Q: What does PBEsol give for a two-dimensional (2D) nanosheet of ordered In0.5Ga0.5Se0.75Te0.25 (isotropic in-plane strain of +3%) (remark: doubtful)?
A: The electron affinity is 4.51 eV.